Simulation summary

When C22H12N2O2S (P-1) is calculated with PBEsol+D3(BJ) (remark: doubtful), the CBM effective mass is 4.86 mₑ.

We ran DFT (LDA) on W₃S₂Se₄ (P3m1, no. 156) and found that its CBM effective mass is 0.40 mₑ.

We ran DFT (LDA) on ordered Zn₀.₅Cd₀.₅Te (R3m, no. 160) and found that its CBM effective mass is 0.07 mₑ.

We ran DFT (PBEsol) on AgC₂N₃ (Pnma, no. 62) (biaxially strained by +2.4% in the (100) plane) (remark: doubtful) and found that its CBM effective mass is 0.79 mₑ.

When C10H22Cl4Se2Sn (C2/c) (at 0.5 GPa) is calculated with r2SCAN+D3(BJ) (remark: doubtful), the CBM effective mass is 5.52 mₑ.

We ran r2SCAN+D3(BJ) on C₄H₉PO₄S (Pc, no. 7) (+3% strain along the [001] axis, no transverse cell relaxation) (remark: doubtful) and found that its CBM effective mass is 3.43 mₑ.

We ran DFT (LDA) on orthorhombic BeSiN₂ (Pna2₁, no. 33) (biaxially strained by -1.5% in the (010) plane) and found that its CBM effective mass is 0.46 mₑ.

When Sb₄S₂Se₃Te (Pm, no. 6) is calculated with r2SCAN+D3(BJ), the CBM effective mass is 0.22 mₑ.

We ran DFT (LDA) on AgNCO (Cmcm) (at 8 GPa) and found that its CBM effective mass is 0.55 mₑ.

When anatase (TiO₂) is calculated with GFN1-xTB (tight binding) (remark: doubtful), the CBM effective mass is 1.04 mₑ. In experiments on TiO2 (I41/amd), the electron mass is 1 m_e (anatase, single crystal).

When CdHgZn3Se5 (Imm2) (+3% biaxial strain in the (001) plane) is calculated with PBEsol+D3, the CBM effective mass is 0.05 mₑ.

We ran LAK on Cu2CdSiO2Te2 (C2) and found that its CBM effective mass is 0.18 mₑ.

When ScSiGeTaO₈ (I4̄m2, no. 119) (biaxially strained by +1.6% in the (001) plane) is calculated with r2SCAN+rVV10, the CBM effective mass is 2.27 mₑ.

We ran DFT (PBEsol) on AuAgLa₂O₄ (P1̄, no. 2) (+2% axial strain in the [010] direction) and found that its CBM effective mass is 0.55 mₑ.

We ran DFT (PBEsol) on Pb5Se4Te (I4/m) and found that its CBM effective mass is 0.12 mₑ.

When RhLiCs₂F₆ (Fm3̄m, no. 225) is calculated with DFT (LDA), the CBM effective mass is 2.50 mₑ.

When SiO₂ (P6₃22, no. 182) is calculated with DFT (r2SCAN), the CBM effective mass is 0.57 mₑ. In experiments on SiO2 (amorphous), the electron mass is 0.5 m_e (film, tunnelling effective mass, thermally grown thin oxide, Fowler-Nordheim tunnelling).

We ran DFT (r2SCAN) on Sn₃TiS₇Se (R3m, no. 160) (-1% axial strain in the [0001] direction) and found that its CBM effective mass is 0.56 mₑ.

When Cd₅PbS₄Se₂ (P3m1, no. 156) is calculated with BEEF-vdW, the CBM effective mass is 0.18 mₑ.

When CsRb2PO4 (I-42m) is calculated with hybrid DFT (HSE06), the CBM effective mass is 0.46 mₑ.

We ran rVV10 on C₈H₁₆N₂O₈S₂ (P1̄, no. 2) (-0.5% axial strain in the [001] direction) (remark: doubtful) and found that its CBM effective mass is 3.60 mₑ.

When SrNa₂Se₂ (P3̄m1, no. 164) (biaxially strained by -2% in the (112̄0) plane) is calculated with DFT (PBEsol), the CBM effective mass is 0.22 mₑ.

We ran optB88-vdW on W₃SSe₅ (Cm, no. 8) (remark: doubtful) and found that its CBM effective mass is 0.57 mₑ.

When CO₂ (P4₂/mnm, no. 136) (pressure: 2 GPa) is calculated with MVS, the CBM effective mass is 0.72 mₑ.

We ran DFT (r2SCAN) on AuP₃O₈ (C2/m, no. 12) and found that its CBM effective mass is 0.62 mₑ.

When Li₆PO₅I (F4̄3m, no. 216) is calculated with DFT (PBEsol), the CBM effective mass is 0.50 mₑ.

When C4H12I4N2 (P-1) (at 3 GPa) is calculated with HISS (remark: doubtful), the CBM effective mass is 1.21 mₑ.

When LaOBr (P4/nmm, no. 129) (lattice parameters set to YOBr values) is calculated with TASK, the CBM effective mass is 0.78 mₑ.

We ran PBEsol+D3(BJ) on NS₃F (Pc, no. 7) and found that its CBM effective mass is 1.29 mₑ.

When Cd₂BaK₂Te₄ (C2/m, no. 12) is calculated with DFT (r2SCAN), the CBM effective mass is 0.27 mₑ.

When GaAlAu₂O₄ (R3̄m, no. 166) is calculated with DFT (r2SCAN), the CBM effective mass is 0.46 mₑ.

When Ir2SbAsS2 (P21) (+4.5% shear strain between [100] and [010]) is calculated with DFT (r2SCAN), the CBM effective mass is 0.45 mₑ.